According to PET-MAD-S 1.6 (machine-learned potential), BaSrMgTe3 (Cmcm) has a lowest ω_opt(Γ) (< 0 if imaginary) of 29.99 cm-1.